Computed values

Calculations on TaNbZn4Tl2 (P4/mmm) (biaxially strained by +1% in the (110) plane, cell otherwise fixed) with PET-OMat-S (machine-learned potential) yield a total energy per atom referenced to zero strain of 2.654 meV atom⁻¹ and a half-trace of the in-plane stress tensor (compression negative) of 2.276 GPa. With PET-MAD-S 1.6 (machine-learned potential), we obtain for Mo16AgAu (C2/m) (uniaxial strain ∥ [100]: -0.8%) a total energy per atom referenced to zero strain of 0.699 meV atom⁻¹ and a uniaxial normal stress (compression negative) of -1.690 GPa. Calculations on Ta4N5 (I4/m) (-4.5% uniaxial strain along [100]) with CHGNet 0.3.0 (machine-learned potential) yield a total energy per atom referenced to zero strain of 10.63 meV atom⁻¹ and a uniaxial normal stress (compression negative) of -7.246 GPa. With DFT (PBEsol), we obtain for ZnSnP14 (Pnma) (+3% [010] uniaxial strain, lateral dimensions fixed) a total energy per atom referenced to zero strain of 9.019 meV atom⁻¹ and a uniaxial normal stress (compression negative) of 4.823 GPa.